Simulation summary

| Compound | Space group | System | Theory | Remark | Result |
|---|---|---|---|---|---|
| a free-standing (110) film of 4 cation layers cut from rutile (P42/mnm) TiO2 | - | 2×1 cell, with 5 H2O taken up on each face per 38 Å² cell | LDA on r²SCAN+rVV10 geometries | the same calculation in r2SCAN+rVV10 missed its lab check | surface energy (mean of both faces, relative to the crystal and free H2O at 0 K) -1.6 J/m²; energy change from the bare film (per H2O taken up, negative if favorable) -1.132 eV |
| M-phase (P21/c) Hf0.5Zr0.5O2 (010) film with 5 layers of metal ions and vacuum on both sides | - | alternating Hf/Zr atomic layers, clean surfaces | HSE06 on r²SCAN+rVV10 geometries | not checked against measurements; it may have no barrier to the lower form; only metastable | surface energy (mean of both faces) 1.7 J/m²; energy relative to the bulk monoclinic (P21/c) phase 562.9 meV per cation; magnitude of the difference between its faces' vacuum levels 0.17 eV |
| orthorhombic platinum silicide (PtSi) | #62 | (102) surface, outer planes as cut: Pt/Si/Pt/Si at depths of 0.0/0.6/0.7/1.0 Å, axes: 5.7 × 3.6 × 6.0 Å | optB88-vdW//rev-vdW-DF2 | not checked against measurements | surface energy 1.5 J/m² |
| M-phase (P21/c) HfO2 (-111) film with 5 layers of metal ions and vacuum on both sides | - | bare slab, in-plane cell relaxed, areas from the unrelaxed cell | r²SCAN+rVV10 | not checked against measurements | surface energy (mean of both faces) 1.5 J/m²; energy relative to the bulk monoclinic (P21/c) phase 400.5 meV per cation; magnitude of the difference between its faces' vacuum levels 0.00 eV |
| freestanding ZrO2 membrane with (100) faces and 6 cation layers, derived from the centrosymmetric Pbcn polymorph | - | planes indexed in a 5.0 × 5.6 × 5.2 Å lattice, strained by +1.5% along both in-plane axes, bare surfaces | r²SCAN+rVV10 | not checked against measurements; the Pbcn crystal isn't quite a minimum | surface energy (mean of both faces, relative to the equally strained crystal) 2.1 J/m²; energy relative to the bulk monoclinic (P21/c) phase without strain 807.8 meV per cation; magnitude of the difference between its faces' vacuum levels 0.00 eV |
| cubic Al | #225 | (3 -1 1) free surface, miscut from (100), without reconstruction | r²SCAN+rVV10 on rescaled PBEsol geometries | not checked against measurements | surface energy 1.3 J/m² |
| cubic intermetallic NiAl | #221 | (201) surface, miscut from aluminum-terminated (100), not reconstructed, second most favorable edge in PBEsol at the middle of the chemical potential range, most undercoordinated atom Al with 6 neighbors, 0.5 Al atoms per period above the bulk-plus-terrace count | r²SCAN+rVV10 on rescaled PBEsol geometries | not checked against measurements | surface energy (chemical potentials midway between the pure elements' limits) 2.8 J/m² |
| free-standing (110) film of 10 cation layers cut from zinc blende (F-43m) AlN | - | 4.4 × 4.4 × 4.4 Å cell setting, 2×2 lateral supercell, uptake of 3 H2O per 54 Å² of each surface | LDA on r²SCAN+rVV10 geometries | the same calculation in r2SCAN+rVV10 missed its lab check | surface energy (mean of both faces, relative to the crystal and free H2O at 0 K) -0.6 J/m²; energy change from the bare film (per H2O taken up, negative if favorable) -3.553 eV |